Compound & Space group & System & Method & Remark & Result & observed \\
\hline
TaVO5 & Pm & on the lattice of TaNbO5 & DFT (PBE) & - & calculated Eg 0.5 eV & - \\
NaAs & P212121 & at 4 GPa & PBE0@PBE & doubtful: the cell may not be fully relaxed & calculated minimum direct band gap 1.858 eV & - \\
Sr2OCl2 & Cmmm & at 3 GPa & DFT (PBEsol) & - & calculated Eg 3.3 eV & - \\
RuNiAl2 & Fm-3m & - & MACE-MPA-0 (machine-learned potential) & without LO-TO splitting & top zone-centre optical mode 332 cm⁻¹ & - \\
Ga5AlP5As & Cm & -1% biaxial strain in the (001) plane & vdW-DF2 & - & mh* (harmonic average over directions) 0.239 m0 & - \\
wurtzite beryllium oxide & P63mc & +3.6% biaxial strain in the (0001) plane & hybrid DFT (HSE06) & - & calculated Eg 8.6 eV & unstrained BeO (P63mc): band gap 10.4 eV \\
NbSSe & - & sheet & DFT (PBEsol) & - & unit-cell edge length a 3.359 Å; mean distance to the closest neighbouring atom 2.498 Å; distance between the outermost atomic planes 3.221 Å; d_min(Nb–first shell) 2.450 Å; maximum distance from Nb to its first-shell neighbors 2.595 Å & - \\
tungsten(VI) oxide & P4/nmm & - & BLYP & - & Voigt–Reuss–Hill shear modulus 81.13 GPa; isotropic Young's modulus in the Voigt–Reuss–Hill (VRH) scheme 203.5 GPa; relative total energy (P6/mmm phase taken as zero) -40.27 meV atom⁻¹; Poisson's ratio (Hill) 0.254; polycrystalline P-wave velocity 6.121 km/s & - \\
Nb2TaN3 & P-6m2 & - & DFT (PBEsol) & doubtful & D(E) averaged from about 0.4 eV below to about 0.4 eV above EF 0.196 states/eV per atom & - \\
TaNb3Co8 & R3m & +2% biaxial strain in the (0001) plane & DFT (PBEsol) & - & net magnetic moment μ 0.2 Bohr magnetons per atom & - \\
SnSi2 & I-4m2 & on the lattice of GeSi2 & WC & - & D(E) averaged from about 0.2 eV below to about 0.2 eV above EF 0.041 states/eV per atom & - \\
InGaAlP3 & P3m1 & - & DFT (PBEsol) & - & calculated Eg 1.1 eV & - \\
2H-aluminum phosphide & - & +2% uniaxial strain along [1-100] & DFT (PBEsol) & - & atomic volume 21 Å³ per atom & - \\
Na2La2Si3O10 & I4/mmm & - & DFT (r2SCAN) & - & effective mass of electrons 1.24 m0 & - \\
ZrCo3B2 & P6/mmm & - & MACE-MPA-0 (machine-learned potential) & - & ΔEf -0.6 eV/atom & - \\
YSc2InN4 & I4/mmm & - & DFT (PBEsol) & - & unit-cell edge length a 4.641 Å; c-axis length 9.212 Å; ρ 5.852 g cm⁻³; mean distance to the closest neighbouring atom 2.303 Å & - \\